Pt, -1.5% equibiaxial strain in (001) / GFN1-xTB (tight binding) / strain energy 0.246 meV/atom / average of the two in-plane principal stresses (tension taken as positive) -0.524 GPa
rhombohedral Bi (R-3m, rhombohedral), -1% equibiaxial strain in (0001) / PET-OMat-S (machine-learned potential) / strain energy 1.407 meV/atom / average of the two in-plane principal stresses (tension taken as positive) -0.613 GPa
AlO2Rb (Pna2_1, orthorhombic), -2% equibiaxial strain in (001) / SevenNet-l3i5+D3(BJ) (machine-learned potential) (remark: doubtful) / strain energy 5.867 meV/atom / average of the two in-plane principal stresses (tension taken as positive) -2.312 GPa
CeNi4Zr (F-43m, cubic), uniaxially strained by +2% along [111] / SevenNet-0 (machine-learned potential) / strain energy 1.805 meV/atom / uniaxial stress σ (positive in tension) 1.975 GPa
C2HfN3Ti4 (R3m, rhombohedral), +1% equibiaxial strain in (0001) / PET-OMat-S (machine-learned potential) / strain energy 3.268 meV/atom / average of the two in-plane principal stresses (tension taken as positive) 5.044 GPa
As3Sb (Pm, monoclinic), uniaxially strained by +0.8% along [001] / PBEsol+D3(BJ) / strain energy 0.773 meV/atom / uniaxial stress σ (positive in tension) 1.289 GPa
ordered Ga0.5Al0.5Bi (P-4m2, tetragonal), uniaxial [001] strain of +2%, laterally clamped / PET-OMat-S+D3(BJ) (machine-learned potential) / strain energy 2.515 meV/atom / uniaxial stress σ (positive in tension) 1.197 GPa
B2 ClCs, +1.5% equibiaxial strain in (001) / LDA / strain energy 2.034 meV/atom / average of the two in-plane principal stresses (tension taken as positive) 0.720 GPa
Sb4Si3 (P6_3/m, hexagonal), uniaxially strained by +3% along [1-100] / PET-OMAD-S (machine-learned potential) / strain energy 2.019 meV/atom / uniaxial stress σ (positive in tension) 0.768 GPa
ordered Ba0.5Sr0.5MnO3 (P-6m2, hexagonal), uniaxially strained by +2.4% along [1-100] / MACE-MPA-0 (machine-learned potential) (remark: not the ground state) / strain energy 3.075 meV/atom / uniaxial stress σ (positive in tension) 2.894 GPa
Sn5SiGe6 (P3m1), -2% biaxial strain in the (11-20) plane / GGA-PBEsol (remark: doubtful) / strain energy 8.351 meV/atom
ordered CoGe0.25Si0.75 (R3, rhombohedral), uniaxially strained by -1% along [1-100] / GGA-PBE / strain energy 1.033 meV/atom / uniaxial stress σ (positive in tension) -2.787 GPa
ordered YSc0.5In1.5N3 (C2, monoclinic), uniaxially strained by +1.6% along [001] / PET-MAD-S 1.6 (machine-learned potential) / strain energy 2.754 meV/atom / uniaxial stress σ (positive in tension) 4.111 GPa
corundum-type O3Ti2 (R-3c, rhombohedral), (10-10) plane strained biaxially by +2%, remaining dimensions unchanged / GGA-PBE / strain energy 11.49 meV/atom / average of the two in-plane principal stresses (tension taken as positive) 8.727 GPa
Ge2Si (P3m1, trigonal), uniaxially strained by +1% along [11-20] / PET-OMAD-S (machine-learned potential) / strain energy 0.712 meV/atom / uniaxial stress σ (positive in tension) 1.082 GPa
ordered In0.25Al0.75P (R3m, rhombohedral), -0.75% equibiaxial strain in (10-10) / GFN1-xTB (tight binding) / strain energy 1.024 meV/atom / average of the two in-plane principal stresses (tension taken as positive) -0.976 GPa